First-principles data

## TlPt₂Ac [No. 194]
r²SCAN results
volume: 23.8 Å³ per atom

## FeCo₂NiSe₄ [No. 121]
r²SCAN results
formation energy: -0.29 eV per atom

## KLuP2S6 [P21]
r²SCAN results
volume: 23.7 Å³ per atom

## MgAl2ZrN4 [R-3m]
HSE results
theoretical least direct gap: 3.09 eV